Simulation summary

According to r2SCAN, Bi substituting for As in cubic Al1 As8 Ga7 (space group No. 216) (ordered alloy, 16e site, CN = 4 (Ga), mean bond 2.46 Å) has a QTAIM charge of the Bi atom with the defect in the 0 charge state of -0.38 e.
According to r²SCAN+rVV10, Bi on Ga's site in GaAlSb2 (space group P-4m2) (an ordered alloy) has a QTAIM charge of the Bi atom with the defect in the +2 charge state of 0.19 e, a QTAIM charge of the Bi atom with the defect in the +1 charge state of 0.28 e and a QTAIM charge of the Bi atom with the defect in the 0 charge state of 0.36 e.
According to r²SCAN+rVV10, Bi on Sb's site in zinc-blende InSb (space group F-43m) has a QTAIM charge of the Bi atom with the defect in the 0 charge state of -0.44 e.